| formula | system | functional | remark | Bader charge q of the hafnium atom [e] | total Bader charge of the ligands [e] | Δz of the Hf atom (positive outward) [Å] | d_min(Hf–surface) [Å] | number of remaining Hf–surface bonds |
|---|---|---|---|---|---|---|---|---|
| amorphous HfO2 surface with an F coverage of 6.7 nm⁻² | top Hf atom (originally bonded to 5 F and 1 O) carrying 3 OCH3 (the surface has 3 F fewer), 1.19 nm² surface cell | r²SCAN+rVV10 | one patch of a glass that a learned potential made; the surface is metastable, as it has a lower form | 2.76 | -1.97 | 0.24 | 1.97 | 3 |